First-principles data

slab model of the orthorhombic Pca21 HfO₂ (011) surface (free-standing, 8 cation layers), polarization along c, H₂O adsorbed on both sides, 3 per side per 37 Å² surface cell by r²SCAN+rVV10 (remark: this method missed its lab check; includes the effect of the field from its faces' net charge; the bare film is only metastable) -> [E(slab + n H₂O) − E(bare slab) − n E(H₂O)]/n -1.604 eV